{"compound": "tetragonal YOCl", "system": "under biaxial strain of -1.5% in the (001) plane", "method": "rev-vdW-DF2", "theoretical lowest direct bandgap [eV]": 5.010}
{"compound": "In5P4As", "space_group": "No. 119", "system": "under biaxial strain of -1.5% in the (001) plane", "method": "PBE+D4", "m_h* (harmonic average over directions) [m0]": 0.077, "strain energy [meV/atom]": 3.118, "mean biaxial stress (tension positive) [GPa]": -1.290}